First-principles data

orthorhombic SrSnO$_{3}$ (strontium stannate) (space group No. 74)
functional: DFT-r2SCAN
electron mass (along a): 0.30 m_e
electron mass (along b): 0.35 m_e
electron mass (along c): 0.37 m_e

tetragonal Zn$_{2}$Au$_{2}$Ca (space group No. 139)
functional: DFT-r2SCAN
electrons per atom (filled shells, Au 5d): 9.8
band centre from the Fermi level (filled shells, Au 5d): -4.79 eV
electrons per atom (filled shells, Zn 3d): 10
band centre from the Fermi level (filled shells, Zn 3d): -7.58 eV

BaGeO3 (space group P-1)
functional: DFT-r2SCAN
electron effective mass: 0.45 m_e

BaNi2Ge2 (space group C2/m)
functional: DFT-r2SCAN
volume: 20.5 Å³/atom